DFT results

With DFT-r2SCAN, we obtain for N1 Nb3 Ni1 (Cmcm) a Nb 4d orbital occupancy per atom of 4.0, a DOS-weighted average of E − EF over occupied Nb 4d states of -2.67 eV, a Ni 3d orbital occupancy per atom of 8.7, a DOS-weighted average of E − EF over occupied Ni 3d states of -2.53 eV, a N 2p orbital occupancy per atom of 4.0 and a DOS-weighted average of E − EF over occupied N 2p states of -6.06 eV.